AuNi3Sn3(010) surface (Cm, no. 8), film thickness 6.0 Å | PET-OMat-S (machine-learned potential) | surface energy γ 1.07 J/m²
SrCuCrS3 (P2_1/m, no. 11), F substitutional on S (F_S) (next to 3 Cr), x_F = 16.7% | TM | net spin magnetic moment per cell 7 μB | maximum local spin moment 3.396 μB
La6CN2(110) surface (P-1, no. 2), film thickness 12.4 Å | hybrid DFT (HSE06) (remark: doubtful: the cells may differ in a second way, such as a distortion that only some of them made, so their differences needn't come from the stated change) | N(E) within ~0.2 eV of EF 0.893 states/eV per atom
ScVSb (Pnma, no. 62) | hybrid DFT (HSE06) | N(E) within ~0.4 eV of EF 0.415 states/eV per atom
TiSnS2Se2 (P-3m1) | HSE06+D3(BJ) | calculated largest eigenvalue gap in the neighborhood of the Fermi level 0.552 eV | calculated occupied-unoccupied gap 0.552 eV
SnTeS4 (P2/m), sheet, 2 layers | r²SCAN+D3(BJ)-ATM | E_vac − E_CBM 5.14 eV
Nb14WRh (Cmmm, no. 65), neutral Nb vacancy (V_Nb) (site 4 of 6), supercell size: 32 atoms | r²SCAN+SOC | N(E) within ~0.4 eV of EF 1.096 states/eV per atom
SrPtO3(10-11) surface (R-3, no. 148), film thickness 9.2 Å | BLYP | ionisation energy 4.76 eV
NbWB(100) surface (Cmcm, no. 63), film thickness 9.7 Å | DFT (PBEsol) | N(E) within ~0.2 eV of EF 0.659 states/eV per atom
K2CuO2, (110) film, about 11 Å thick (on the ordered crystal's own axes), with Ni for the outermost Cu | hybrid DFT (HSE06) | ionisation energy 5.08 eV
CaInGaF6 (P312, no. 149), neutral interstitial H atom (H_i), relative to the pure elements, supercell of 27 atoms | SCAN+rVV10 (remark: doubtful: it includes the strain energy of another functional's geometry) | formation energy 1.65 eV
Li6UO6 (R-3m), N substituting for O, 1 in 24 | hybrid DFT (HSE06) (remark: doubtful: it includes the strain energy of another functional's geometry) | ΔE_sub 5.72 eV
La2YNi (P4mm), Pt substituting for Ni, 1 in 8 | hybrid DFT (HSE06) (remark: doubtful: it includes the strain energy of another functional's geometry) | ΔE_sub -2.02 eV
Ga2Si2O7 (C2/m, no. 12) | hybrid DFT (HSE06) | average volume per atom 10.4 Å3/atom
YCo2Ge2(100) surface (P4/nmm, no. 129), film thickness 4.0 Å | HSEsol (remark: doubtful: it includes the strain energy of another functional's geometry) | surface energy γ 1.79 J/m²
ordered Ta0.2Nb0.8(001) surface (I4/m, no. 87), film thickness 4.9 Å | r²SCAN+D3(BJ)-ATM | surface energy γ 2.68 J/m²